DFT results

InGaZnO$_4$ (amorphous), O atom (bonded to 2 In, 1 Ga and 1 Zn; 3.63 Å from the defect) at an O vacancy (charge 0; the missing O was bonded to 3 In and 1 Ga; nearest metals Ga at 1.8 Å, In at 2.0 Å, In at 2.3 Å, In at 2.6 Å and Ga at 3.6 Å) by HSE06 on r²SCAN geometries (remark: such values missed their lab check; a learned potential made the glass; it may ionize in a larger cell) => ¹⁷O NMR quadrupolar coupling parameter C_Q 4.16 MHz